{"formula": "V3Ti5O16", "sg": "P1", "xc": "BEEF-vdW", "net magnetic moment μ [μ_B/atom]": 0.12}
{"formula": "YMnFeSi2", "sg": "I-4m2", "xc": "LDA", "net magnetic moment μ [μ_B/atom]": 0.53}
{"formula": "MnFrBr3", "sg": "P63/mmc", "xc": "HSE06", "remark": "not the ground state", "net magnetic moment μ [μ_B/atom]": 1.00}
{"formula": "NiPt3Co2(0001)", "sg": "P-3m1", "case": "6.4 Å thick film", "xc": "r2SCAN+rVV10", "net magnetic moment μ [μ_B/atom]": 0.98}
{"formula": "neptunium trichloride (NpCl3)", "sg": "P63/m", "case": "(0001) slab, 4.2 Å thick film", "xc": "LDA+U+SOC", "net magnetic moment μ [μ_B/atom]": 0.90}
{"formula": "AlPt2Ti", "case": "(110) thin film, t ≈ 8 Å, outermost Al atoms replaced with Ga", "xc": "HSE12s", "net magnetic moment μ [μ_B/atom]": 0.31}
{"formula": "Ni2Y2Se(11-20)", "sg": "R-3m", "case": "7.8 Å thick film", "xc": "HISS", "net magnetic moment μ [μ_B/atom]": 0.17}
{"formula": "Ni2Se3(0001)", "sg": "R-3c", "case": "5.2 Å thick film", "xc": "HSE06", "remark": "doubtful: the cells may be in different spin or electronic states, so their differences needn't come from the stated change", "net magnetic moment μ [μ_B/atom]": 0.28}
{"formula": "InCrSe3", "sg": "Cmc21", "xc": "r2SCAN+rVV10", "net magnetic moment μ [μ_B/atom]": 0.60}
{"formula": "PtCo2Ni", "sg": "P3m1", "xc": "TM", "net magnetic moment μ [μ_B/atom]": 1.12}
{"formula": "Mn3B4", "sg": "Immm", "xc": "HSE06", "net magnetic moment μ [μ_B/atom]": 1.15}
{"formula": "Cu3Ti2Si(10-10)", "sg": "P63/mmc", "case": "12.6 Å thick film", "xc": "PBEsol", "net magnetic moment μ [μ_B/atom]": 0.40}